DFT results

otherwise clean Si(111)2×2 with adatoms, reaction F* + H* → HF(g) (recombinative desorption) at an adatom and the nearest rest atom (Ge-F and Ge-H), 1.54 nm² surface cell by transition-state theory on r2SCAN+rVV10 (remark: this method missed its lab check on barriers) => log10 of the rate constant of crossing the barrier in s⁻¹ (400 °C) 0.6, log10 of the rate constant of crossing the barrier in s⁻¹ (600 °C) 3.6, log10 of the rate constant of crossing the barrier in s⁻¹ (800 °C) 5.4, log10 of the rate constant of crossing the barrier in s⁻¹ (1000 °C) 6.7
a free-standing (101) film of 6 cation layers cut from anatase (I41/amd) TiO2, 2×1 cell, bare, doped with 1 Zn for Ti and 1 O vacancy per 39 Å² cell, dopants in the second cation layer by r2SCAN+rVV10 (remark: this method missed its lab check) => segregation energy from the film's middle (negative if favorable) -0.180 eV per Zn
amorphous In-Ga-Zn oxide (In:Ga:Zn = 1:1:2), Zn atom (bonded to 4 O and 1 H; to 4 O without the defect; 2.08 Å from the defect) at an O vacancy with one H 3.7 Å away (charge -1; as H on metal; the missing O was bonded to 2 Ga and 1 Zn; the metals nearest to the vacant site are Zn at 1.4 Å, In at 1.9 Å, Zn at 2.3 Å, Ga at 3.0 Å and Zn at 3.3 Å) by LAK on r2SCAN geometries (remark: such values missed their lab check; a learned potential made the glass; metals trap two of the electrons, and in HSE06 such forms are almost never as stable as charge +1) => quadrupole coupling C_Q of ⁶⁷Zn -13.3 MHz
sapphire (Al$_{2}$O$_{3}$), Re incorporated on the Al sublattice, net magnetization 1 μB (q = +3), 2 μB (q = +2) by DD-r2SCAN (remark: the carrier changes its orbital on the way; from an extrapolated curve; such barriers missed their lab check, and real ones can be far lower) => classical capture barrier from the configuration-coordinate curves (hole capture at charge +2) 0.08 eV
4H-CSi, C–Ga complex (C$_\text{Si}$–Ga$_\text{Si}$), 4H polytype, charge -1, Cs symmetry, local vibrational mode: the 4th highest of 4, mainly a stretch of C-C, in a phonon gap by r2SCAN (remark: its lab check passed, but had no case like this) => isotope shift of the harmonic wavenumber (¹³C in place of ¹²C at the defect's C) -2.6 cm-1, isotope shift of the harmonic wavenumber (¹³C in place of ¹²C at a C 1.69 Å from the defect's C) -12.5 cm-1
wurtzite AlN (P6$_{3}$mc), As incorporated on the N sublattice, charge state q = 0 by r2SCAN + T-matrix (remark: not checked against measurements) => lowest resonant phonon-scattering frequency (sharp or broad, from the scattering phase shifts) 4.0 THz
clean α-quartz SiO$_{2}$(0001) terminated with Si–O–Si bridges, reaction MeOH → OMe* + H* (dissociative adsorption), 1.44 nm² supercell by HSE06-D3(BJ)//r2SCAN+rVV10 (remark: not checked against measurements) => reaction energy (from the separated reactants to the product, at the best site found) -0.71 eV
amorphous multicomponent oxide with In, Ga and Zn cations in a mole ratio of 3:1:1, Ga atom (bonded to 5 O; 3.94 Å from the defect) at interstitial H (charge -1; as H on metal; nearest metals In at 1.8 Å, In at 2.2 Å, In at 2.8 Å, Ga at 3.6 Å and In at 3.6 Å) by LAK on r2SCAN geometries (remark: such values missed their lab check; a learned potential made the glass; the structure isn't a minimum in HSE06; usually not the lowest form at this charge; includes a lasting rearrangement of the glass) => quadrupole coupling C_Q of ⁷¹Ga -32.3 MHz
BAs (F-43m) with Te on 1.56% of the As sites (5.7×10²⁰ cm⁻³), periodic array of neutral dopants, at the undoped r2SCAN lattice, no spin-orbit coupling by r2SCAN (remark: the same calculation in HSE06 missed its lab check) => Fermi level above the valence band edge 1.527 eV, optical effective mass of the electrons 0.333 m_e, unscreened plasma energy 1.54 eV
isolated Zn adatom at the A-type step (square microfacet) of Hf(0001) by transition-state theory on PBEsol (remark: the same calculation in r2SCAN+rVV10 missed its lab check on barriers; the prefactor is assumed, and may be tenfold off) => rate per path of descending the step by exchange (25 °C) 3.4 s⁻¹, rate per path of descending the step by exchange (100 °C) 810 s⁻¹, rate per path of descending the step by exchange (250 °C) 410000 s⁻¹, rate per path of descending the step by exchange (400 °C) 1.3e+07 s⁻¹
MoF6 adsorbed on bare InP(110), coverage 0.68 per nm², intact by r2SCAN+rVV10 => deformation energy of the surface 0.37 eV, deformation energy of the adsorbate 1.46 eV, interaction energy of the deformed adsorbate and surface -2.95 eV, nonlocal dispersion term of the adsorption energy -0.35 eV
a Ga vacancy near the interface of Si3N4 on the polar faces of Al0.25Ga0.75N, 5.8 Å into the Al0.25Ga0.75N from interface 1, the metal face, (0001), of Al0.25Ga0.75N against Si3N4, at a site bonded to 4 N by r2SCAN (remark: one site in one model; the same calculation in HSE06 missed its lab check) => transition level above valence band of Al0.25Ga0.75N (0/-1) 1.05 eV, transition level above valence band of Al0.25Ga0.75N (-1/-2) 1.54 eV, transition level above valence band of Al0.25Ga0.75N (-2/-3) 1.93 eV
amorphous Ga-Zn-O with Ga:Zn = 1:2, O atom (bonded to 1 Ga and 2 Zn; to 2 Ga and 1 Zn without the defect; 3.60 Å from the defect) at interstitial H (charge -1; as a hydroxyl; nearest metals Ga at 2.3 Å, Ga at 2.5 Å, Ga at 2.5 Å, Zn at 3.0 Å and Zn at 3.5 Å) by r2SCAN (remark: such values missed their lab check; a learned potential made the glass; metals trap two of the electrons, and in HSE06 such forms are almost never as stable as charge +1) => quadrupole coupling C_Q of ¹⁷O 3.48 MHz, field-gradient asymmetry η 0.17
reaction Ir(MeCp)(cod)* → Ir(cyclo[CCH2CH2CHCHCH2CH2CH])(MeCp)* + H* on Ir(211) precovered with 1.1 (MeCp) per nm², 1.82 nm² cell, cod: 1,5-cyclooctadiene by harmonic transition-state theory on rev-vdW-DF2 (remark: this method missed its lab check on clean surfaces' barriers; may be too fast, as any rise to the separated fragments isn't counted) => log10 of the reaction probability per collision from the gas (300 °C, if the layer doesn't block it) 0.0
HI adsorbed on Mo(110) precovered with 1.8 CH2CHCHCH2 per nm², 1.12 nm² cell by rev-vdW-DF2 (remark: this method missed its lab check on clean surfaces; the layer has a lower arrangement that the search missed) => adsorption energy (negative if bound) -0.86 eV
second reaction intermediate for Si–N bond cleavage by H$_{3}$PO$_{4}$ in the silicon nitride cluster model Si(NH$_{2}$)$_{2}$(OH)-NHSiH$_{3}$ in aqueous solution, 1 further explicit water, etchant at 1 mol/L, associative path; at this point: adduct by B3LYP-D4/C-PCM => Si-N distance (bond to the leaving group) 1.724 Å
CH$_{2}$ adsorbed on the Rh (100) facet by rev-vdW-DF2 => shortest bond from adsorbate C to surface Rh 2.07 Å, shortest bond from adsorbate H to surface Rh 1.91 Å, longest C-H bond length within the adsorbate 1.25 Å
amorphous multicomponent oxide with In, Ga and Zn cations in a mole ratio of 2:1:1, metal atom (of those within 4 Å) whose 1s level changes most at interstitial H (charge +1) by r2SCAN ΔSCF (remark: not checked against measurements; a learned potential made the glass; without the cell's charged background, about 0.2 eV higher per unit of positive charge; some sites include a lasting rearrangement of the glass) => core-level In 3d binding-energy shift (relative to its element's mean in the defect-free film, mean over the 11 sites where it's bonded to 5 O) 0.22 eV
amorphous HfAl$_{2}$O$_{5}$ with one added Li atom, q = +1, midgap Fermi level, mean over the most stable site in each supercell by DD-PBE0 on r2SCAN geometries (remark: not checked against measurements; a learned potential made the glass; the glass settled further in some cells) => solution energy (against a free Li atom) -4.21 eV
α-quartz GeO2 (P3121), Sb migration by the interstitial mechanism, path: the lowest for long-range travel along one line, charge +3 by PBEsol (remark: a rival form or path lies close; not checked against measurements) => lowest principal value of the saddle's elastic dipole less the ground state's orientation average (positive if it expands the crystal) -2.7 eV, middle principal value of the saddle's elastic dipole less the ground state's orientation average (positive if it expands the crystal) 1.6 eV, highest principal value of the saddle's elastic dipole less the ground state's orientation average (positive if it expands the crystal) 2.0 eV
Ti substituted at the W position in non-crystalline W$_{39}$Si$_{23}$N$_{38}$, averaged over the different sites by RPBE on r2SCAN geometries (remark: not checked against measurements; a learned potential made the glass; sites were chosen for an easy hop of the host's atom) => binding energy to a neighbouring W vacancy (positive if they attract) -0.21 eV, barrier to hop into a neighbouring W vacancy 0.77 eV, activation energy of the vacancy hop relative to W's own (barrier difference less binding) -0.30 eV
dimerized Si(100) (2×1) precovered with one H per dimer atom and loaded with an additional 5.1 HCl per nm², recoil ejection of Cl from the surface, kick along the outward normal to the Cl atom, which has 1 Cl-Si bond to the surface and is outermost, 1.18 nm² cell at 0 K, one trajectory after a recoil of 4.585 eV, the departing fragment being the kicked atoms with any ligands that hung on them, less any that have broken away by r2SCAN molecular dynamics => force pulling the departing fragment back (at 10.37 fs) 1.92 eV/Å, force pulling the departing fragment back (at 22.62 fs) 2.45 eV/Å, force pulling the departing fragment back (at 38.02 fs) 2.63 eV/Å, force pulling the departing fragment back (at 60.02 fs) 2.66 eV/Å, force pulling the departing fragment back (at 123.82 fs) 1.55 eV/Å, force pulling the departing fragment back (at 233.82 fs) -0.05 eV/Å
uncoated GaN(10$\bar{1}$0) substrate, ordered monolayer of the amine C6H7N (R-NH2 → RNH2*, R = phenyl) by optB88-vdW on rev-vdW-DF2 geometries (remark: this kind of calculation missed its lab check; at one density or more, protons moved, so the layer isn't quite the equation's product) => packing density with the lowest energy per molecule (out of 2.43, 3.04 and 4.06) 3.04 molecules/nm²
Sr/Ta co-substituted Pca2₁ Hf$_{0.5}$Zr$_{0.5}$O$_{2}$ (Sr on 6.25% of cation sites, Ta on 12.5% of cation sites), zero stress, single Hf$_{13}$Zr$_{13}$Ta$_{4}$Sr$_{2}$O$_{64}$ SQS, homogeneous polarization switching via the tetragonal phase by r2SCAN+rVV10 => volume per cation site (at the transition state) 33.92 Å³, theoretical band gap (at the transition state) 4.11 eV
reaction Ru(tmm)(CO)3* → Ru(tmm)(CO)2* + CO* on Ru(10-15) precovered with 11.8 H per nm², 1.69 nm² cell, tmm: trimethylenemethane by optB88-vdW//rev-vdW-DF2 (remark: the same calculation in rev-vdW-DF2 missed its lab check on clean surfaces' barriers; a ligand is bound by another atom than usual; the top lies below the separated reactants or products) => activation barrier from the adsorbed reactant -0.01 eV
amorphous multicomponent oxide with In, Ga and Zn cations in a mole ratio of 1:2:1, Zn atom (bonded to 3 O; to 4 O without the defect; 2.33 Å from the defect) at an O vacancy (charge +2; the missing O was bonded to 2 Ga and 1 Zn; nearest metals Ga at 1.9 Å, Zn at 2.3 Å, Ga at 2.6 Å, Zn at 3.2 Å and Zn at 3.2 Å) by r2SCAN (remark: not checked against measurements; a learned potential made the glass; without the cell's charged background, about 0.2 eV higher per unit of positive charge; with the core hole its sign may differ) => initial-state Zn 1s binding-energy shift (relative to its element's mean in the defect-free film) 0.67 eV, initial-state Zn 1s binding-energy shift (relative to the same atom without the defect) 0.66 eV
zinc-blende ZnS(110), with one H2S for each top Zn, a third of them split into SH and H, band of the free S-H stretch of hydrogen-bonded SH2 bonded to Zn (one mode per cell) at the reacting site after the step S-H* + HfCl4 → S-HfCl3* + HCl, 1.2 nm² cell by PBEsol (remark: the product may have lower forms) => mean length of the stretching bonds 1.371 Å
Al$_{3}$Ni$_{2}$ (P$\bar{3}$m1), free-standing wire, 0.74 nm across and running along [10$\bar{1}$0],, 22 atoms/cell, cell formula Al$_{14}$Ni$_{8}$ by r2SCAN => share of the bulk's bonds lost in the ideal cut (bonds of up to 2.91 Å) 30 %, share of undercoordinated atoms in the ideal cut 82 %
amorphous Al2O3 on amorphous InGaZnO4, In atom (bonded to 4 O at 2.03 to 2.17 Å; 3.7 Å from the defect's centre; 0.5 Å into the amorphous InGaZnO4 from the interface) at an O vacancy with added N (charge +5; 3.5 Å into the amorphous InGaZnO4 from the interface) in a stack by PBEsol ΔSCF on HSE06 geometries (remark: atoms' shifts narrowly missed their lab check; one small model of the interface; includes a wider rearrangement of the stack; an unsure alignment; atoms move off their sites; the defect has rebonded away from its first site; a final state kept from drawing electrons into an empty level) => core-level In 3d binding-energy shift (relative to the mean line inside the amorphous InGaZnO4 without the defect) 1.52 eV, initial-state part of the In 3d shift (relative to the mean line inside the amorphous InGaZnO4 without the defect) 1.57 eV, final-state (screening) part of the In 3d shift (relative to the mean line inside the amorphous InGaZnO4 without the defect) -0.05 eV
clean GaAs(110), reaction GeH4(g) → GeH3* + H* (dissociative adsorption; GeH3 goes to the Ga atom and H to the As atom) at two bonded surface atoms (bare Ga and bare As), 1.35 nm² cell by transition-state theory on HSE06-D3(BJ)//r2SCAN+rVV10 (remark: r2SCAN+rVV10 missed its lab check on barriers) => log10 of the rate of crossing the barrier in s⁻¹ (from the gas at 1 Torr, per free site, 400 °C) -1.9, log10 of the rate of crossing the barrier in s⁻¹ (from the gas at 1 Torr, per free site, 550 °C) -0.9, log10 of the rate of crossing the barrier in s⁻¹ (from the gas at 1 Torr, per free site, 700 °C) -0.1, log10 of the rate constant of crossing the barrier in s⁻¹ (from the adsorbed state, 400 °C) 4.1, log10 of the rate constant of crossing the barrier in s⁻¹ (from the adsorbed state, 550 °C) 5.7, log10 of the rate constant of crossing the barrier in s⁻¹ (from the adsorbed state, 700 °C) 6.8
GaInO$_{4}$Zn (P2/m), Mg–N complex (Mg$_\text{Zn}$–N$_\text{O}$), ordered cation arrangement, at the O site with 2 Ga and 2 Zn nearest neighbours, mean distance 1.99 Å, net magnetization 1 μB in charge state +2 and 0 μB in charge state +1, metastable structure in charge state +1 by r2SCAN (remark: one charge is never the lowest (negative U); the pair isn't bound at some charges; such barriers missed their lab check, and real ones can be far lower) => classical capture barrier from the configuration-coordinate curves (hole capture at charge +1) 0.08 eV
gaseous GaMe3(thf), name: trimethyl(tetrahydrofuran)gallium by ωB97M-V without VV10//ωB97X-D3(BJ) => dipole moment 4.37 D